First-principles data

LDA run on orthorhombic Sn2SSe in Pmn2_1, +3% biaxial strain in (010), no Poisson relaxation finished: orientationally averaged effective hole mass (harmonic average) = 0.536 mₑ
PBE run on cubic Sc-Hf-Co compound ScHfCo2 in Pm-3m (remark: doubtful) finished: magnetization M = 0.30 μ_B/atom
PET-OMat-S (machine-learned potential) run on orthorhombic iridium ruthenium platinum silicide Ir2RuPtSi8 in Pmm2 finished: lowest optical-branch frequency at the BZ center (negative for an imaginary mode) = 59.48 1/cm
PBE run on delafossite CuInO2 finished: theoretical E_gap = 0.24 eV
PBE run on rhombohedral cadmium ruthenium arsenide CdRuAs2 in R3m (remark: doubtful: it includes the strain energy of another functional's geometry) finished: formation enthalpy = 0.22 eV per atom
HSE06 run on monoclinic copper chromium hafnium selenide CuCrHfSe4 in P2/m, ε = +2% along [001], all other strain components zero finished: theoretical E_gap = 0.67 eV
PET-OMat-S (machine-learned potential) run on orthorhombic Mn-Fe-Pd-Pt compound MnFePdPt in Pmm2 (remark: not the ground state) finished: formation enthalpy = -0.20 eV per atom
r²SCAN run on MgZrO3 in Cm, -2.4% biaxial strain in the (001) plane finished: atomic volume = 11.7 Å³/atom